First-principles data

Ga3BN3P [Cm] by HSE06 (remark: doubtful) -> calculated band gap 0.5 eV
C2H6Cd [P21/c] by sX-LDA -> calculated band gap 4.0 eV
GaAl5P6 (gallium aluminum phosphide) [P31m] by PBEsol -> calculated band gap 1.6 eV
Ca-Y-Li-Ga compound CaYLi2Ga2 [P-3m1] by HSE06 -> calculated band gap 0.0 eV
PbZn2SeTe2 [P3m1], at 2 GPa by TPSSh -> calculated band gap 0.5 eV
BaSnF6 (barium tin fluoride) [Fm-3m], -0.8% biaxial strain in the (111) plane by PBEsol -> calculated band gap 5.9 eV
Yb-Ni-In compound YbNiIn2 [Cmcm] by HSE06 -> calculated band gap 0.0 eV
Rb2PdBrCl2I [Amm2] by HSE06 -> calculated band gap 2.4 eV
Ni-In compound NiIn5 [I4/mcm], -1.5% biaxial strain in the (001) plane by LDA -> calculated band gap 0.0 eV
C22H18N2O2S4 [P21/c], at 2 GPa by HSE06+D3(BJ) (remark: doubtful: the cell isn't fully relaxed) -> calculated band gap 2.0 eV
BaNi2Zn3 [Cmcm], +3.38% shear strain between [001] and [010] by BEEF-vdW -> calculated band gap 0.0 eV
Ta-V compound TaV6 [I4/mmm], on the lattice of TaNb6 by HSE06 -> calculated band gap 0.0 eV
La-Pt-Zn compound LaPt2Zn2 [I4/mmm] by N12 -> calculated band gap 0.0 eV
Rb8AgAuBr6 (rubidium silver gold bromide) [Immm], on the lattice of Cs8AgAuBr6 by PBEsol -> calculated band gap 2.2 eV
BeGePSb [Cc] by HSE06 -> calculated band gap 0.8 eV
Cu2Al2SeTe3 [C2] by MS2 -> calculated band gap 1.3 eV